DFT results

[DFT-HSE06] Sr8Al11SbO24Se2 in P-4: mean atomic volume = 18.0 Å^3/atom
[DFT-r2SCAN] cubic C4HfNb3 in No. 221: shear modulus of elasticity = 211 GPa, E-modulus = 512 GPa
[DFT-r2SCAN] tetragonal ordered Hg0.75Zn0.25Te(102) in No. 121: γ_surf = 0.19 J m-2
[a hydrogen-like model (on r²SCAN+rVV10's band mass)] rhombohedral BiSb3Te6 in No. 160, Zr replacing Sb (remark: a hydrogen-like estimate): HSE06 donor ionization energy = 0.00 eV, deepest defect level from the nearest band edge (HSE06) = 0.00 eV